Simulation summary

crystal & system & theory & remark & reverse activation barrier from the separately adsorbed products [eV] \\
\hline
the reaction Si2H6* → SiH3SiH2* + H* on Mo(110) precovered with 5.3 Cl per nm² & 1.12 nm² cell & RPBE//rev-vdW-DF2 & the layer rearranges into a higher form than its reference, and a lower one may exist; an adsorbate has partly split; an adsorbed state may be short-lived; the top lies below the separated reactants or products & -0.11 \\